First-principles data

Q: What does r²SCAN give for SrMgNi4Sn2 (space group R-3m) (on the lattice of SrMgPd4Sn2) (remark: doubtful: a control may not isolate what it is meant to, or may not be quite as described)?
A: The mean NN distance is 2.587 Å and the mean radius of the first coordination shell around the nickel site is 2.954 Å.

Q: What does r²SCAN give for Cu4SnSr (space group F-43m, cubic)?
A: The lowest optical-branch frequency at the BZ center (negative for an imaginary mode) is 97.48 cm-1.

Task: estimate the r²SCAN result for Sr2NiO4 (space group I4/mmm) (spins alternating (110) planes).
Answer: magnetic moment per atom 0.00 Bohr magnetons per atom

Q: What does GGA-PBEsol give for CaNi4Sb2 (space group R-3m, rhombohedral)?
A: The electronic density of states near the Fermi level (within about 0.2 eV) is 0.600 states/eV per atom.

Task: estimate the GFN1-xTB (tight binding) result for GeSi3 (space group P3m1, trigonal).
Answer: atomic volume 22.6 Å3/atom

Task: estimate the SevenNet-l3i5 (machine-learned potential) result for Ag4AuCuSn4 (space group Pm, monoclinic) ((100) in-plane biaxial strain of +1%).
Answer: E_strained − E_unstrained 0.584 meV atom⁻¹ and average in-plane stress (tensile positive) 0.435 GPa

Task: estimate the r²SCAN result for GaAl2N2As (space group P3m1) (+1.5% biaxial strain in the (10-10) plane, other dimensions held).
Answer: electronic density of states near the Fermi level (within about 0.4 eV) 0.113 states/eV per atom, E_strained − E_unstrained 5.625 meV atom⁻¹ and average in-plane stress (tensile positive) 4.364 GPa

Task: estimate the r²SCAN result for Ag4Cu10NiPt (space group Pm, monoclinic) (+3% uniaxial deformation along [001]).
Answer: atomic volume 13.4 Å3/atom